When gaseous ZnBrI (name: bromoiodozinc) is calculated with binary-encounter-Bethe (BEB) theory on G0W0 levels//ωB97X-D3(BJ) (remark: not checked against measurements), the electron-impact ionization rate coefficient (Maxwellian electrons, kT = 2 eV) is 4.7e-16 m³/s, the electron-impact ionization rate coefficient (Maxwellian electrons, kT = 3 eV) is 3.7e-15 m³/s, the electron-impact ionization rate coefficient (Maxwellian electrons, kT = 5 eV) is 2.2e-14 m³/s and the electron-impact ionization rate coefficient (Maxwellian electrons, kT = 10 eV) is 1e-13 m³/s.
We ran binary-encounter-Bethe (BEB) theory on G0W0 levels//ωB97X-D3(BJ) on gaseous GaMe(vinyl) (name: methyl(vinyl)gallium) (remark: not checked against measurements) and found that its electron-impact ionization rate coefficient (Maxwellian electrons, kT = 2 eV) is 6.7e-16 m³/s, its electron-impact ionization rate coefficient (Maxwellian electrons, kT = 3 eV) is 4e-15 m³/s, its electron-impact ionization rate coefficient (Maxwellian electrons, kT = 5 eV) is 2.1e-14 m³/s and its electron-impact ionization rate coefficient (Maxwellian electrons, kT = 10 eV) is 9.4e-14 m³/s.
When gaseous Al(iBu)2 (name: diisobutylaluminium) is calculated with binary-encounter-Bethe (BEB) theory on G0W0 levels//ωB97X-D3(BJ) (remark: not checked against measurements), the electron-impact ionization rate coefficient (Maxwellian electrons, kT = 2 eV) is 1.2e-15 m³/s, the electron-impact ionization rate coefficient (Maxwellian electrons, kT = 3 eV) is 7.5e-15 m³/s, the electron-impact ionization rate coefficient (Maxwellian electrons, kT = 5 eV) is 4.3e-14 m³/s and the electron-impact ionization rate coefficient (Maxwellian electrons, kT = 10 eV) is 2.1e-13 m³/s.
We ran binary-encounter-Bethe (BEB) theory on G0W0 levels//ωB97X-D3(BJ) on gaseous ScCl2(OSiMe3) (name: dichloro(trimethylsiloxo)scandium) (remark: not checked against measurements) and found that its electron-impact ionization rate coefficient (Maxwellian electrons, kT = 2 eV) is 4.4e-16 m³/s, its electron-impact ionization rate coefficient (Maxwellian electrons, kT = 3 eV) is 4.3e-15 m³/s, its electron-impact ionization rate coefficient (Maxwellian electrons, kT = 5 eV) is 3.1e-14 m³/s and its electron-impact ionization rate coefficient (Maxwellian electrons, kT = 10 eV) is 1.7e-13 m³/s.
When gaseous Rh(NMe2) (name: (dimethylamido)rhodium) is calculated with binary-encounter-Bethe (BEB) theory on G0W0 levels//ωB97X-D3(BJ) (remark: not checked against measurements), the electron-impact ionization rate coefficient (Maxwellian electrons, kT = 2 eV) is 1.9e-15 m³/s, the electron-impact ionization rate coefficient (Maxwellian electrons, kT = 3 eV) is 9.2e-15 m³/s, the electron-impact ionization rate coefficient (Maxwellian electrons, kT = 5 eV) is 4e-14 m³/s and the electron-impact ionization rate coefficient (Maxwellian electrons, kT = 10 eV) is 1.6e-13 m³/s.
We ran binary-encounter-Bethe (BEB) theory on G0W0 levels//ωB97X-D3(BJ) on gaseous IrF6 (name: iridium hexafluoride) (remark: not checked against measurements) and found that its electron-impact ionization rate coefficient (Maxwellian electrons, kT = 2 eV) is 2.5e-17 m³/s, its electron-impact ionization rate coefficient (Maxwellian electrons, kT = 3 eV) is 4.5e-16 m³/s, its electron-impact ionization rate coefficient (Maxwellian electrons, kT = 5 eV) is 5.5e-15 m³/s and its electron-impact ionization rate coefficient (Maxwellian electrons, kT = 10 eV) is 4.6e-14 m³/s.
When gaseous BCl(NH3) (name: amminechloroboron) is calculated with binary-encounter-Bethe (BEB) theory on G0W0 levels//ωB97X-D3(BJ) (remark: not checked against measurements), the electron-impact ionization rate coefficient (Maxwellian electrons, kT = 2 eV) is 9.3e-16 m³/s, the electron-impact ionization rate coefficient (Maxwellian electrons, kT = 3 eV) is 4.6e-15 m³/s, the electron-impact ionization rate coefficient (Maxwellian electrons, kT = 5 eV) is 2.1e-14 m³/s and the electron-impact ionization rate coefficient (Maxwellian electrons, kT = 10 eV) is 8.2e-14 m³/s.
When gaseous Si(NEt2) (name: (diethylamido)silicon) is calculated with binary-encounter-Bethe (BEB) theory on G0W0 levels//ωB97X-D3(BJ) (remark: not checked against measurements), the electron-impact ionization rate coefficient (Maxwellian electrons, kT = 2 eV) is 1.3e-15 m³/s, the electron-impact ionization rate coefficient (Maxwellian electrons, kT = 3 eV) is 6.9e-15 m³/s, the electron-impact ionization rate coefficient (Maxwellian electrons, kT = 5 eV) is 3.3e-14 m³/s and the electron-impact ionization rate coefficient (Maxwellian electrons, kT = 10 eV) is 1.4e-13 m³/s.
We ran binary-encounter-Bethe (BEB) theory on G0W0 levels//ωB97X-D3(BJ) on gaseous PhCHO (name: benzaldehyde) (remark: not checked against measurements) and found that its electron-impact ionization rate coefficient (Maxwellian electrons, kT = 2 eV) is 4.2e-16 m³/s, its electron-impact ionization rate coefficient (Maxwellian electrons, kT = 3 eV) is 3.3e-15 m³/s, its electron-impact ionization rate coefficient (Maxwellian electrons, kT = 5 eV) is 2.2e-14 m³/s and its electron-impact ionization rate coefficient (Maxwellian electrons, kT = 10 eV) is 1.1e-13 m³/s.
We ran binary-encounter-Bethe (BEB) theory on G0W0 levels//ωB97X-D3(BJ) on gaseous GeHEt3 (name: triethylgermane) (remark: not checked against measurements) and found that its electron-impact ionization rate coefficient (Maxwellian electrons, kT = 2 eV) is 5e-16 m³/s, its electron-impact ionization rate coefficient (Maxwellian electrons, kT = 3 eV) is 4.4e-15 m³/s, its electron-impact ionization rate coefficient (Maxwellian electrons, kT = 5 eV) is 3e-14 m³/s and its electron-impact ionization rate coefficient (Maxwellian electrons, kT = 10 eV) is 1.6e-13 m³/s.
We ran binary-encounter-Bethe (BEB) theory on Hartree-Fock orbitals with an ωB97M-V threshold on gaseous WCl5(NMe3) (name: pentachloro(trimethylamine)tungsten) (remark: not checked against measurements; its ionization threshold is unsure) and found that its electron-impact ionization rate coefficient (Maxwellian electrons, kT = 2 eV) is 4.7e-16 m³/s, its electron-impact ionization rate coefficient (Maxwellian electrons, kT = 3 eV) is 4.4e-15 m³/s, its electron-impact ionization rate coefficient (Maxwellian electrons, kT = 5 eV) is 3.3e-14 m³/s and its electron-impact ionization rate coefficient (Maxwellian electrons, kT = 10 eV) is 1.9e-13 m³/s.
When gaseous SiCl2(SH) (name: dichloro(sulfanyl)silicon) is calculated with binary-encounter-Bethe (BEB) theory on G0W0 levels//ωB97X-D3(BJ) (remark: not checked against measurements), the electron-impact ionization rate coefficient (Maxwellian electrons, kT = 2 eV) is 3.9e-16 m³/s, the electron-impact ionization rate coefficient (Maxwellian electrons, kT = 3 eV) is 3.2e-15 m³/s, the electron-impact ionization rate coefficient (Maxwellian electrons, kT = 5 eV) is 2.1e-14 m³/s and the electron-impact ionization rate coefficient (Maxwellian electrons, kT = 10 eV) is 1.1e-13 m³/s.
We ran binary-encounter-Bethe (BEB) theory on G0W0 levels//ωB97X-D3(BJ) on gaseous SnCl2(CO) (name: carbonyldichlorotin) (remark: not checked against measurements) and found that its electron-impact ionization rate coefficient (Maxwellian electrons, kT = 2 eV) is 4e-16 m³/s, its electron-impact ionization rate coefficient (Maxwellian electrons, kT = 3 eV) is 3.3e-15 m³/s, its electron-impact ionization rate coefficient (Maxwellian electrons, kT = 5 eV) is 2.1e-14 m³/s and its electron-impact ionization rate coefficient (Maxwellian electrons, kT = 10 eV) is 1.1e-13 m³/s.
When gaseous VO2(OH) (name: hydroxodioxovanadium) is calculated with binary-encounter-Bethe (BEB) theory on G0W0 levels//ωB97X-D3(BJ) (remark: not checked against measurements), the electron-impact ionization rate coefficient (Maxwellian electrons, kT = 2 eV) is 9.7e-17 m³/s, the electron-impact ionization rate coefficient (Maxwellian electrons, kT = 3 eV) is 1.1e-15 m³/s, the electron-impact ionization rate coefficient (Maxwellian electrons, kT = 5 eV) is 8.3e-15 m³/s and the electron-impact ionization rate coefficient (Maxwellian electrons, kT = 10 eV) is 4.9e-14 m³/s.
When gaseous Nb(O)Me3 (name: trimethyloxoniobium) is calculated with binary-encounter-Bethe (BEB) theory on G0W0 levels//ωB97X-D3(BJ) (remark: not checked against measurements), the electron-impact ionization rate coefficient (Maxwellian electrons, kT = 2 eV) is 3.7e-16 m³/s, the electron-impact ionization rate coefficient (Maxwellian electrons, kT = 3 eV) is 3.3e-15 m³/s, the electron-impact ionization rate coefficient (Maxwellian electrons, kT = 5 eV) is 2.2e-14 m³/s and the electron-impact ionization rate coefficient (Maxwellian electrons, kT = 10 eV) is 1.2e-13 m³/s.
When gaseous BH(OtBu) (name: (tert-butoxo)hydridoboron) is calculated with binary-encounter-Bethe (BEB) theory on G0W0 levels//ωB97X-D3(BJ) (remark: not checked against measurements), the electron-impact ionization rate coefficient (Maxwellian electrons, kT = 2 eV) is 4.2e-16 m³/s, the electron-impact ionization rate coefficient (Maxwellian electrons, kT = 3 eV) is 2.9e-15 m³/s, the electron-impact ionization rate coefficient (Maxwellian electrons, kT = 5 eV) is 1.9e-14 m³/s and the electron-impact ionization rate coefficient (Maxwellian electrons, kT = 10 eV) is 1e-13 m³/s.
When gaseous ZnH(OH) (name: hydrido(hydroxo)zinc) is calculated with binary-encounter-Bethe (BEB) theory on G0W0 levels//ωB97X-D3(BJ) (remark: not checked against measurements), the electron-impact ionization rate coefficient (Maxwellian electrons, kT = 2 eV) is 9e-17 m³/s, the electron-impact ionization rate coefficient (Maxwellian electrons, kT = 3 eV) is 8.5e-16 m³/s, the electron-impact ionization rate coefficient (Maxwellian electrons, kT = 5 eV) is 6e-15 m³/s and the electron-impact ionization rate coefficient (Maxwellian electrons, kT = 10 eV) is 3.3e-14 m³/s.
We ran binary-encounter-Bethe (BEB) theory on G0W0 levels//ωB97X-D3(BJ) on gaseous SiF2Cl (name: chlorodifluorosilyl radical) (remark: not checked against measurements) and found that its electron-impact ionization rate coefficient (Maxwellian electrons, kT = 2 eV) is 9.2e-17 m³/s, its electron-impact ionization rate coefficient (Maxwellian electrons, kT = 3 eV) is 9.2e-16 m³/s, its electron-impact ionization rate coefficient (Maxwellian electrons, kT = 5 eV) is 7.3e-15 m³/s and its electron-impact ionization rate coefficient (Maxwellian electrons, kT = 10 eV) is 4.5e-14 m³/s.
When gaseous NbOBr2 (name: dibromooxoniobium) is calculated with binary-encounter-Bethe (BEB) theory on G0W0 levels//ωB97X-D3(BJ) (remark: not checked against measurements), the electron-impact ionization rate coefficient (Maxwellian electrons, kT = 2 eV) is 4e-16 m³/s, the electron-impact ionization rate coefficient (Maxwellian electrons, kT = 3 eV) is 3.4e-15 m³/s, the electron-impact ionization rate coefficient (Maxwellian electrons, kT = 5 eV) is 2.2e-14 m³/s and the electron-impact ionization rate coefficient (Maxwellian electrons, kT = 10 eV) is 1.1e-13 m³/s.
When gaseous BF3(NCMe) (name: (acetonitrile)trifluoroboron) is calculated with binary-encounter-Bethe (BEB) theory on Hartree-Fock orbitals with an ωB97M-V threshold (remark: not checked against measurements; its ionization threshold is unsure), the electron-impact ionization rate coefficient (Maxwellian electrons, kT = 2 eV) is 2.6e-17 m³/s and the electron-impact ionization rate coefficient (Maxwellian electrons, kT = 3 eV) is 4.3e-16 m³/s.
We ran binary-encounter-Bethe (BEB) theory on G0W0 levels//ωB97X-D3(BJ) on gaseous CuI (name: copper monoiodide) (remark: not checked against measurements) and found that its electron-impact ionization rate coefficient (Maxwellian electrons, kT = 2 eV) is 5.4e-16 m³/s, its electron-impact ionization rate coefficient (Maxwellian electrons, kT = 3 eV) is 3.4e-15 m³/s, its electron-impact ionization rate coefficient (Maxwellian electrons, kT = 5 eV) is 1.7e-14 m³/s and its electron-impact ionization rate coefficient (Maxwellian electrons, kT = 10 eV) is 7.3e-14 m³/s.
We ran binary-encounter-Bethe (BEB) theory on G0W0 levels//ωB97X-D3(BJ) on gaseous CoH(CO) (name: carbonylhydridocobalt) (remark: not checked against measurements) and found that its electron-impact ionization rate coefficient (Maxwellian electrons, kT = 2 eV) is 3.2e-16 m³/s, its electron-impact ionization rate coefficient (Maxwellian electrons, kT = 3 eV) is 2.2e-15 m³/s, its electron-impact ionization rate coefficient (Maxwellian electrons, kT = 5 eV) is 1.2e-14 m³/s and its electron-impact ionization rate coefficient (Maxwellian electrons, kT = 10 eV) is 5.4e-14 m³/s.
We ran binary-encounter-Bethe (BEB) theory on G0W0 levels//ωB97X-D3(BJ) on gaseous MoCp(NH2) (name: amido(cyclopentadienyl)molybdenum) (remark: not checked against measurements) and found that its electron-impact ionization rate coefficient (Maxwellian electrons, kT = 2 eV) is 2.6e-15 m³/s, its electron-impact ionization rate coefficient (Maxwellian electrons, kT = 3 eV) is 1.2e-14 m³/s, its electron-impact ionization rate coefficient (Maxwellian electrons, kT = 5 eV) is 5.1e-14 m³/s and its electron-impact ionization rate coefficient (Maxwellian electrons, kT = 10 eV) is 2e-13 m³/s.
We ran binary-encounter-Bethe (BEB) theory on G0W0 levels//ωB97X-D3(BJ) on gaseous Re(OH)2 (name: dihydroxorhenium) (remark: not checked against measurements; a ground state's spin is unsure) and found that its electron-impact ionization rate coefficient (Maxwellian electrons, kT = 2 eV) is 7e-16 m³/s, its electron-impact ionization rate coefficient (Maxwellian electrons, kT = 3 eV) is 4e-15 m³/s, its electron-impact ionization rate coefficient (Maxwellian electrons, kT = 5 eV) is 2e-14 m³/s and its electron-impact ionization rate coefficient (Maxwellian electrons, kT = 10 eV) is 8.5e-14 m³/s.
When gaseous SnEt2 (name: diethyltin) is calculated with binary-encounter-Bethe (BEB) theory on G0W0 levels//ωB97X-D3(BJ) (remark: not checked against measurements), the electron-impact ionization rate coefficient (Maxwellian electrons, kT = 2 eV) is 1e-15 m³/s, the electron-impact ionization rate coefficient (Maxwellian electrons, kT = 3 eV) is 6.1e-15 m³/s, the electron-impact ionization rate coefficient (Maxwellian electrons, kT = 5 eV) is 3.2e-14 m³/s and the electron-impact ionization rate coefficient (Maxwellian electrons, kT = 10 eV) is 1.4e-13 m³/s.
When gaseous Ni(CO)(PMe3) (name: carbonyl(trimethylphosphine)nickel) is calculated with binary-encounter-Bethe (BEB) theory on G0W0 levels//ωB97X-D3(BJ) (remark: not checked against measurements), the electron-impact ionization rate coefficient (Maxwellian electrons, kT = 2 eV) is 1.8e-15 m³/s, the electron-impact ionization rate coefficient (Maxwellian electrons, kT = 3 eV) is 8.4e-15 m³/s, the electron-impact ionization rate coefficient (Maxwellian electrons, kT = 5 eV) is 3.8e-14 m³/s and the electron-impact ionization rate coefficient (Maxwellian electrons, kT = 10 eV) is 1.6e-13 m³/s.
We ran binary-encounter-Bethe (BEB) theory on Hartree-Fock orbitals with an ωB97M-V threshold on gaseous ReO3 (name: rhenium trioxide) (remark: not checked against measurements; its ionization threshold is unsure) and found that its electron-impact ionization rate coefficient (Maxwellian electrons, kT = 2 eV) is 5.8e-17 m³/s, its electron-impact ionization rate coefficient (Maxwellian electrons, kT = 3 eV) is 6.5e-16 m³/s and its electron-impact ionization rate coefficient (Maxwellian electrons, kT = 5 eV) is 5.7e-15 m³/s.
We ran binary-encounter-Bethe (BEB) theory on G0W0 levels//ωB97X-D3(BJ) on gaseous InCl3(NCMe) (name: (acetonitrile)trichloroindium) (remark: not checked against measurements) and found that its electron-impact ionization rate coefficient (Maxwellian electrons, kT = 2 eV) is 4.5e-16 m³/s, its electron-impact ionization rate coefficient (Maxwellian electrons, kT = 3 eV) is 4.1e-15 m³/s, its electron-impact ionization rate coefficient (Maxwellian electrons, kT = 5 eV) is 2.8e-14 m³/s and its electron-impact ionization rate coefficient (Maxwellian electrons, kT = 10 eV) is 1.4e-13 m³/s.
We ran binary-encounter-Bethe (BEB) theory on G0W0 levels//ωB97X-D3(BJ) on gaseous Ru(EtCp)(CO)2 (name: dicarbonyl(ethylcyclopentadienyl)ruthenium) (remark: not checked against measurements) and found that its electron-impact ionization rate coefficient (Maxwellian electrons, kT = 2 eV) is 1.3e-15 m³/s, its electron-impact ionization rate coefficient (Maxwellian electrons, kT = 3 eV) is 8.1e-15 m³/s, its electron-impact ionization rate coefficient (Maxwellian electrons, kT = 5 eV) is 4.5e-14 m³/s and its electron-impact ionization rate coefficient (Maxwellian electrons, kT = 10 eV) is 2.1e-13 m³/s.
We ran binary-encounter-Bethe (BEB) theory on G0W0 levels//ωB97X-D3(BJ) on gaseous Fe(CO)3 (name: tricarbonyliron) (remark: not checked against measurements) and found that its electron-impact ionization rate coefficient (Maxwellian electrons, kT = 2 eV) is 6.2e-16 m³/s, its electron-impact ionization rate coefficient (Maxwellian electrons, kT = 3 eV) is 3.4e-15 m³/s, its electron-impact ionization rate coefficient (Maxwellian electrons, kT = 5 eV) is 1.8e-14 m³/s and its electron-impact ionization rate coefficient (Maxwellian electrons, kT = 10 eV) is 8.5e-14 m³/s.
When gaseous IrMeF3 (name: trifluoro(methyl)iridium) is calculated with binary-encounter-Bethe (BEB) theory on G0W0 levels//ωB97X-D3(BJ) (remark: not checked against measurements; a ground state's spin is unsure), the electron-impact ionization rate coefficient (Maxwellian electrons, kT = 2 eV) is 1e-16 m³/s, the electron-impact ionization rate coefficient (Maxwellian electrons, kT = 3 eV) is 1.1e-15 m³/s, the electron-impact ionization rate coefficient (Maxwellian electrons, kT = 5 eV) is 9.8e-15 m³/s and the electron-impact ionization rate coefficient (Maxwellian electrons, kT = 10 eV) is 6.3e-14 m³/s.
When gaseous PdCpH (name: (cyclopentadienyl)hydridopalladium) is calculated with binary-encounter-Bethe (BEB) theory on Hartree-Fock orbitals with an ωB97M-V threshold (remark: not checked against measurements), the electron-impact ionization rate coefficient (Maxwellian electrons, kT = 2 eV) is 9.1e-16 m³/s, the electron-impact ionization rate coefficient (Maxwellian electrons, kT = 3 eV) is 5.3e-15 m³/s, the electron-impact ionization rate coefficient (Maxwellian electrons, kT = 5 eV) is 2.7e-14 m³/s and the electron-impact ionization rate coefficient (Maxwellian electrons, kT = 10 eV) is 1.2e-13 m³/s.